Computed values

According to LDA, Hf substituting for Ta (site 1 of 2) in 6R-TaS2 in R3m (1 in 8) (remark: doubtful: the cells may differ in a second way, such as a distortion that only some of them made, so their differences needn't come from the stated change) has a density of states N(E) averaged over approximately EF ± 0.4 eV of 0.466 states/eV per atom. At the rSCAN level, rhombohedral CsRb₂Ag₃AsP in R3m shows a cell volume per atom of 30.1 Å³ per atom. At the r2SCAN level, a neutral Ge vacancy (site 4 of 7) in SnGe7Se3Te5 in Pm (32-atom cell, from the pure elements) shows an E_f of 0.29 eV. At the AM05 level, rhombohedral Ba₃Sr₃Ge₂O₂ in R3̄m shows a cell volume per atom of 27.8 Å³ per atom. According to HSEsol, a (110) film of Fe4PtNi (about 8 Å thick (on the ordered crystal's own axes), with Ru for the outermost Fe) has a computed energy band gap of 0.00 eV. At the rVV10 level, monoclinic NiNb₂S₄Se₂ in C2/m shows a wavenumber of the lowest-lying optical phonon at the Brillouin zone centre (negative if imaginary) of 72.52 cm^-1. According to r2SCAN, a substitutional Hg impurity at the Ga site (Hg_{Ga}) (next to 3 Pd, 2 Pt and 6 Ti) in hexagonal Ti₂PtPdGa₂ in P6̄m2 (doped with 6.25% mercury) has a density of states N(E) averaged over approximately EF ± 0.4 eV of 0.623 states/eV per atom. At the r2SCAN level, trigonal LaGaN₂ in P3₁21 shows a cell volume per atom of 15.2 Å³ per atom. At the r2SCAN level, Co5Ni in P-62m shows a cell volume per atom of 10.6 Å³ per atom. According to HLE17, a neutral Cs vacancy defect (Vac_{Cs}) (6-fold site) in orthorhombic Cs₃AgF₄ in Immm (32-atom supercell) (remark: doubtful) has a cell spin magnetic moment of 0.281 Bohr magnetons and a maximum site-projected spin moment of 0.162 Bohr magnetons. According to HSE06, Mg substituting for Bi in Ba2Bi2O2Se3 in C2/m (1 in 6) (remark: doubtful: it includes the strain energy of another functional's geometry) has a substitution energy of -0.52 eV. At the r2SCAN level, a substitutional In impurity at the Ga site (In_{Ga}) in trigonal HfTaGaC in P3̄m1 (1/8 substitution) shows a substitution energy of 0.48 eV. According to r2SCAN, In3Au2Sb3P2 in C2/m has a theoretical density of 8.324 g cm⁻³, an average distance from each atom to its closest neighbor of 2.721 Å, a lattice constant a of 13.92 Å, a unit-cell edge length b of 3.928 Å, a c-axis length of 9.889 Å and a conventional unit-cell parameter β of 120.7 degrees. According to MACE-MPA-0 (machine-learned potential), monoclinic Rh₃Ni₇ in C2/m has a wavenumber of the lowest-lying optical phonon at the Brillouin zone centre (negative if imaginary) of 99.37 cm^-1. According to mBEEF, rhombohedral Ba₄La₃YTe₈ in R3̄m has a density of states N(E) averaged over approximately EF ± 0.4 eV of 0.634 states/eV per atom. At the TM level, a (001) film of Hf₂CoNi₆ (thickness: approx. 12 Å, indexing: ordered cell, substitution: Pd for outermost Ni) shows a density of states N(E) averaged over approximately EF ± 0.2 eV of 0.876 states/eV per atom, a DOS spin polarization near EF of -22.06 % and a maximum site-projected spin moment of 1.021 Bohr magnetons. According to r2SCAN, triclinic Zr₂CrWTa₄C₈ in P1̄ has a theoretical density of 11.40 g cm⁻³, an average distance from each atom to its closest neighbor of 2.192 Å, a lattice constant a of 5.495 Å, a unit-cell edge length b of 6.336 Å, a c-axis length of 6.336 Å and an average distance from Cr to its 6 nearest neighbors of 2.224 Å. At the r2SCAN level, a substitutional Ga impurity at the Pb site (Ga_{Pb}) (site 3 of 4) in rhombohedral Pb₄SnS₅ in R3̄m (doped with 25% gallium) shows a computed HOMO-LUMO energy gap ΔEHL of 0.000 eV. At the HSE06 level, the (110) tetragonal Ta₄WMo surface in P4/mmm (9.1 Å thick film) shows a work function φ of 4.87 eV. At the HSE06 level, the (112̄0) trigonal CsNaHgF₆ surface in P312 (11.8 Å thick film) (remark: doubtful: this k-mesh is coarse for a metal) shows an IP of 8.21 eV. According to HSE06+D3(BJ), P substituting for Se in WMoS3Se in P-3m1 (1 in 6) (remark: doubtful) has a computed largest gap near EF of 1.123 eV, a cell spin magnetic moment of 0.499 Bohr magnetons and a maximum site-projected spin moment of 0.153 Bohr magnetons. At the HISS level, Bi substituting for Mo in MoO3-II in P21/m (1 in 8) shows a computed largest gap near EF of 3.359 eV, a computed HOMO-LUMO energy gap ΔEHL of 3.359 eV, a cell spin magnetic moment of 1 Bohr magnetons and a maximum site-projected spin moment of 0.918 Bohr magnetons. Experimentally, undoped MoO3 (Pnma) has a band gap of 2.9 eV. At the SevenNet-0 (machine-learned potential) level, the (112̄0) trigonal YScAu₂Ga₂ surface in P3̄m1 (8.8 Å thick film) shows a surface energy γ of 0.98 J m-2. According to SCAN, Li2O in Fm-3m has a computed energy band gap of 5.72 eV. In the lab, it shows a band gap of 8.0 eV (single crystal). According to HSE06, tetragonal TaNi₂Al₅ in I4/mmm has a density of states N(E) averaged over approximately EF ± 0.2 eV of 0.204 states/eV per atom. At the r2SCAN level, a substitutional Ga impurity at the Ge site (Ga_{Ge}) (6-fold site) in monoclinic Ni₃Ge₂ in P2/c (1/12 substitution) shows a density of states N(E) averaged over approximately EF ± 0.4 eV of 0.478 states/eV per atom. At the r2SCAN level, a neutral Zr vacancy defect (Vac_{Zr}) (site 1 of 2) in orthorhombic Zr₄TiZn in Cmmm (pure-element reservoirs, 36-atom supercell) shows an E_f of 2.25 eV. According to MACE-MPA-0 (machine-learned potential), orthorhombic Ta₄VPd in Amm2 has a K0 of 196 GPa. According to PBEsol, tetragonal La₃Zn₂Al in P4/mmm has a wavenumber of the lowest-lying optical phonon at the Brillouin zone centre (negative if imaginary) of 66.41 cm^-1. At the PET-MAD-S 1.6 (machine-learned potential) level, hexagonal FrYO₂ in P6₃/mmc shows a second-order elastic constant C44 of 10.16 GPa, a Hill-averaged Poisson ratio of 0.344, a polycrystalline longitudinal sound velocity of 4.303 km s⁻¹, a vt (polycrystal) of 2.096 km s⁻¹ and an elastic Debye temperature θD of 259.9 K. According to r2SCAN+D3(BJ), a sheet of PtSSe in P-3m1 (2 layers) has a cleavage energy of 0.46 J m-2. According to HSE06, the (010) surface of Cd4HgS4Se in Cm (6.2 Å film) has a computed energy band gap of 2.39 eV.